SiO2 (I41/amd) | PET-MAD-S 1.6 (machine-learned potential) | shear modulus (Hill average) 165.5 GPa | Young's modulus (Hill average) 403.5 GPa | elastic constant C11 496.9 GPa | elastic constant C12 107.0 GPa | elastic constant C13 144.2 GPa | elastic constant C33 375.9 GPa; vs lab value: SiO2 (amorphous): shear modulus 31.5 GPa (fused silica fibre); SiO2 (amorphous, fused silica): Young's modulus 72 GPa (298 K)
HgCd4Mg3Se8 (Pm) | SevenNet-0 (machine-learned potential) | shear modulus (Hill average) 14.26 GPa | Young's modulus (Hill average) 38.62 GPa | Poisson's ratio (Hill average) 0.355 | longitudinal speed of sound in a polycrystal 3.608 km/s | transverse speed of sound in a polycrystal 1.713 km/s | elastic Debye temperature 186.9 K